Simulation summary

K2NaInSb2 (Cmce, orthorhombic); r2SCAN; volume per atom 34.0 Å³ per atom
spinel ZnSc2S4; HSEsol; volume per atom 20.2 Å³ per atom